Calculated properties

When Be on C's site next to Mg on C's site in C in Fd-3m is calculated with HSE (remark: shallow levels aren't counted), the highest stable charge is 1 e and the lowest stable charge is -2 e.

When interstitial F next to interstitial F in diamond-cubic Ge in Fd-3m is calculated with HSE (remark: shallow levels aren't counted), the highest stable charge is 0 e and the lowest stable charge is -2 e.

When Si-site C paired with Si-site P in beta-Si3N4 in #176 is calculated with HSE (remark: shallow levels aren't counted), the highest stable charge is 1 e.

We ran HSE on an O vacancy defect paired with H in an interstitial position in zircon (ZrSiO4) (remark: shallow levels aren't counted) and found that its highest stable charge is 3 e and its lowest stable charge is -3 e.